{"formula": "W3MoSe6S2", "sg": "P3m1", "case": "holes", "xc": "r²SCAN + spin-orbit coupling", "remark": "The undoped crystal's own electrons and holes change the coefficient by 10 μV/K or more up to 10¹⁸ per cm³ at 600 K and up to 10¹⁹ at 900 K, and the second set's often at heavier doping and lower temperature too. Those values, of which some even have their sign reversed, hang on the gap, and on giving electrons and holes the same relaxation time. r2SCAN usually makes a gap too narrow. HSE06 gives these bands a gap of 0.78 eV", "maximum power factor per unit relaxation time (PF/τ) at room temperature [×10¹⁰ W/(m K² s)]": 6.5, "maximum power factor per unit relaxation time (PF/τ) at 600 K [×10¹⁰ W/(m K² s)]": 14, "maximum power factor per unit relaxation time (PF/τ) at 900 K [×10¹⁰ W/(m K² s)]": 24}
{"formula": "monoclinic La2AlN3", "sg": "C2/c, #15", "case": "p-type conduction", "xc": "HSE06 + spin-orbit coupling", "maximum power factor per unit relaxation time (PF/τ) at 600 K [×10¹⁰ W/(m K² s)]": 28, "maximum power factor per unit relaxation time (PF/τ) at 900 K [×10¹⁰ W/(m K² s)]": 37}
{"formula": "Ba5In4Te4S7", "sg": "Imm2", "case": "electrons", "xc": "r²SCAN + spin-orbit coupling", "peak τ-scaled power factor σS²/τ at room temperature under the constraint abs(S) ≥ 100 μV K⁻¹ [×10¹⁰ W/(m K² s)]": 2.3, "peak τ-scaled power factor σS²/τ at 600 K under the constraint abs(S) ≥ 100 μV K⁻¹ [×10¹⁰ W/(m K² s)]": 11}
{"formula": "hexagonal LaCuSn", "sg": "P63/mmc, #194", "case": "n-type conduction", "xc": "HSE06 + spin-orbit coupling", "maximum power factor per unit relaxation time (PF/τ) at 600 K [×10¹⁰ W/(m K² s)]": 5.7}
{"formula": "YNb3S6", "sg": "P63/mcm", "case": "electrons", "xc": "r²SCAN + spin-orbit coupling", "remark": "The undoped crystal's own electrons and holes change the coefficient by 10 μV/K or more up to 10¹⁸ per cm³ at 600 K and up to 10¹⁹ at 900 K, and the second set's often at heavier doping and lower temperature too. Those values hang on the gap, and on giving electrons and holes the same relaxation time. r2SCAN usually makes a gap too narrow. HSE06 gives these bands a gap of 0.85 eV", "maximum power factor per unit relaxation time (PF/τ) at 600 K [×10¹⁰ W/(m K² s)]": 23, "maximum power factor per unit relaxation time (PF/τ) at 900 K [×10¹⁰ W/(m K² s)]": 36}
{"formula": "trigonal ZnS", "sg": "P3m1, #156", "case": "n-type conduction", "xc": "r²SCAN + spin-orbit coupling", "maximum power factor per unit relaxation time (PF/τ) at room temperature [×10¹⁰ W/(m K² s)]": 1.8, "maximum power factor per unit relaxation time (PF/τ) at 600 K [×10¹⁰ W/(m K² s)]": 4.6, "maximum power factor per unit relaxation time (PF/τ) at 900 K [×10¹⁰ W/(m K² s)]": 7.9}
{"formula": "rhombohedral Bi3InTe6", "sg": "R3m, #160", "case": "n-type conduction", "xc": "HSE06 + spin-orbit coupling", "maximum power factor per unit relaxation time (PF/τ) at room temperature [×10¹⁰ W/(m K² s)]": 5.5, "maximum power factor per unit relaxation time (PF/τ) at 600 K [×10¹⁰ W/(m K² s)]": 16, "maximum power factor per unit relaxation time (PF/τ) at 900 K [×10¹⁰ W/(m K² s)]": 26}
{"formula": "tetragonal Cu2AuSbS4", "sg": "I-42m, #121", "case": "p-type conduction", "xc": "HSE06 + spin-orbit coupling", "peak τ-scaled power factor σS²/τ at room temperature under the constraint abs(S) ≥ 100 μV K⁻¹ [×10¹⁰ W/(m K² s)]": 13}
{"formula": "trigonal ordered W0.5Mo0.5S2", "sg": "P-3m1, #164", "case": "n-type conduction", "xc": "r²SCAN + spin-orbit coupling", "remark": "The undoped crystal's own electrons and holes change the coefficient by 10 μV/K or more up to 10¹⁸ per cm³ at 900 K, and the second set's often at heavier doping and lower temperature too. Those values hang on the gap, and on giving electrons and holes the same relaxation time. r2SCAN usually makes a gap too narrow. HSE06 gives these bands a gap of 1.33 eV", "maximum power factor per unit relaxation time (PF/τ) at room temperature [×10¹⁰ W/(m K² s)]": 19, "maximum power factor per unit relaxation time (PF/τ) at 600 K [×10¹⁰ W/(m K² s)]": 40, "maximum power factor per unit relaxation time (PF/τ) at 900 K [×10¹⁰ W/(m K² s)]": 58}
{"formula": "LiAlSe2", "sg": "Pna21", "case": "holes", "xc": "r²SCAN + spin-orbit coupling", "maximum power factor per unit relaxation time (PF/τ) at 900 K [×10¹⁰ W/(m K² s)]": 19}
{"formula": "SrMgO2", "sg": "Pnma", "case": "electrons", "xc": "r²SCAN + spin-orbit coupling", "peak τ-scaled power factor σS²/τ at 900 K under the constraint abs(S) ≥ 100 μV K⁻¹ [×10¹⁰ W/(m K² s)]": 13}
{"formula": "BaReH9", "sg": "P63/mmc", "case": "holes", "xc": "r²SCAN + spin-orbit coupling", "peak τ-scaled power factor σS²/τ at 600 K under the constraint abs(S) ≥ 100 μV K⁻¹ [×10¹⁰ W/(m K² s)]": 14}
{"formula": "Ca2BN2Cl", "sg": "Pnma", "case": "electrons", "xc": "r²SCAN + spin-orbit coupling", "maximum power factor per unit relaxation time (PF/τ) at 600 K [×10¹⁰ W/(m K² s)]": 19}
{"formula": "orthorhombic SrBr2", "sg": "Pnma, #62", "case": "n-type conduction", "xc": "HSE06 + spin-orbit coupling", "maximum power factor per unit relaxation time (PF/τ) at 600 K [×10¹⁰ W/(m K² s)]": 12, "maximum power factor per unit relaxation time (PF/τ) at 900 K [×10¹⁰ W/(m K² s)]": 24}
{"formula": "rhombohedral CsSmS2", "sg": "R-3m, #166", "case": "p-type conduction", "xc": "r²SCAN + spin-orbit coupling", "peak τ-scaled power factor σS²/τ at room temperature under the constraint abs(S) ≥ 100 μV K⁻¹ [×10¹⁰ W/(m K² s)]": 9.1}
{"formula": "naldrettite (Pd2Sb)", "case": "n-type conduction", "xc": "HSE06 + spin-orbit coupling", "maximum power factor per unit relaxation time (PF/τ) at room temperature [×10¹⁰ W/(m K² s)]": 0.24}
{"formula": "orthorhombic ordered Ba0.5Ca0.5O", "sg": "Pnma, #62", "case": "n-type conduction", "xc": "HSE06 + spin-orbit coupling", "peak τ-scaled power factor σS²/τ at 900 K under the constraint abs(S) ≥ 100 μV K⁻¹ [×10¹⁰ W/(m K² s)]": 24}
{"formula": "double perovskite Ca2InSbO6", "case": "p-type conduction", "xc": "HSE06 + spin-orbit coupling", "remark": "The holes are so heavy that they may hop rather than move in bands, which the calculation assumes", "maximum power factor per unit relaxation time (PF/τ) at room temperature [×10¹⁰ W/(m K² s)]": 15, "maximum power factor per unit relaxation time (PF/τ) at 600 K [×10¹⁰ W/(m K² s)]": 18, "maximum power factor per unit relaxation time (PF/τ) at 900 K [×10¹⁰ W/(m K² s)]": 17}
{"formula": "cubic TiRhAs", "sg": "F-43m, #216", "case": "n-type conduction", "xc": "HSE06 + spin-orbit coupling", "maximum power factor per unit relaxation time (PF/τ) at room temperature [×10¹⁰ W/(m K² s)]": 28, "maximum power factor per unit relaxation time (PF/τ) at 600 K [×10¹⁰ W/(m K² s)]": 71, "maximum power factor per unit relaxation time (PF/τ) at 900 K [×10¹⁰ W/(m K² s)]": 97}
{"formula": "tetragonal La4YN5", "sg": "I4, #79", "case": "p-type conduction", "xc": "HSE06 + spin-orbit coupling", "maximum power factor per unit relaxation time (PF/τ) at room temperature [×10¹⁰ W/(m K² s)]": 17, "maximum power factor per unit relaxation time (PF/τ) at 600 K [×10¹⁰ W/(m K² s)]": 42, "maximum power factor per unit relaxation time (PF/τ) at 900 K [×10¹⁰ W/(m K² s)]": 68}
{"formula": "monoclinic SiTe2", "sg": "P21/c, #14", "case": "p-type conduction", "xc": "r²SCAN + spin-orbit coupling", "remark": "The undoped crystal's own electrons and holes change the coefficient by 10 μV/K or more up to 10¹⁸ per cm³ at 900 K, and the second set's often at heavier doping and lower temperature too. Those values hang on the gap, and on giving electrons and holes the same relaxation time. r2SCAN usually makes a gap too narrow. HSE06 gives these bands a gap of 1.17 eV", "maximum power factor per unit relaxation time (PF/τ) at room temperature [×10¹⁰ W/(m K² s)]": 9.7}
{"formula": "Nb2FePtSn2", "sg": "I-42d", "case": "electrons", "xc": "HSE06 + spin-orbit coupling", "maximum power factor per unit relaxation time (PF/τ) at room temperature [×10¹⁰ W/(m K² s)]": 8.0, "maximum power factor per unit relaxation time (PF/τ) at 600 K [×10¹⁰ W/(m K² s)]": 19, "maximum power factor per unit relaxation time (PF/τ) at 900 K [×10¹⁰ W/(m K² s)]": 32}
{"formula": "C4H10CuIN2", "sg": "C2/m", "case": "holes", "xc": "HSE06 + spin-orbit coupling", "maximum power factor per unit relaxation time (PF/τ) at room temperature [×10¹⁰ W/(m K² s)]": 10, "maximum power factor per unit relaxation time (PF/τ) at 600 K [×10¹⁰ W/(m K² s)]": 12, "maximum power factor per unit relaxation time (PF/τ) at 900 K [×10¹⁰ W/(m K² s)]": 11}
{"formula": "monoclinic MgH4C4O6", "sg": "C2/c, #15", "case": "n-type conduction", "xc": "HSE06 + spin-orbit coupling", "maximum power factor per unit relaxation time (PF/τ) at room temperature [×10¹⁰ W/(m K² s)]": 14, "maximum power factor per unit relaxation time (PF/τ) at 600 K [×10¹⁰ W/(m K² s)]": 18, "maximum power factor per unit relaxation time (PF/τ) at 900 K [×10¹⁰ W/(m K² s)]": 19}